{"compound": "Mn-Ir-Al compound Mn₂IrAl", "space_group": "#216", "system": "(110) facet, 8.3 Å thick", "method": "LDA", "net moment [μB per atom]": 1.8}